Computed values

formula & symmetry & system & functional & result & experiment \\
\hline
h-zirconium ruthenium phosphide & P-62m & (10-10) face, 11.1 Å thick & DFT-PBE & density of states within about 0.2 eV of the Fermi energy 0.673 states/eV per atom & - \\
diamond-cubic germanium & - & (111) face, hydrogen-terminated film, 10.0 Å thick & DFT-PBEsol & electron affinity 4.20 eV & - \\
SnSb (tin antimonide) & I-4m2 & (100) face, 14.9 Å thick & AM05 & density of states within about 0.2 eV of the Fermi energy 0.498 states/eV per atom & - \\
rutile titania & P4$_{2}$/mnm & (100) face, 11.5 Å thick & RPBE & electron affinity 5.40 eV & TiO2 (rutile, P42/mnm): electron affinity 3.9 eV (approximate) \\
face-centered cubic cobalt & - & (110) face, 7.5 Å thick & EAM (force field) & γ$_{surf}$ 2.59 J/m² & Co (Fm-3m): mean surface energy 2.282 J/m² (high temperature, near melting point) \\
HgMgO$_{4}$Zn$_{2}$ & P3m1 & (11-20) face, 8.4 Å thick & DFT-r2SCAN & E$_{vac}$ − E$_{VBM}$ 5.88 eV & - \\
tausonite (STO) & - & - & GLLB-SC & calculated electronic band gap 3.83 eV & band gap 3.2 eV (cubic perovskite) \\
TaWS4 & Cm & sheet, 1 layer & PBE+D3(BJ) & density of states within about 0.2 eV of the Fermi energy 0.411 states/eV per atom & - \\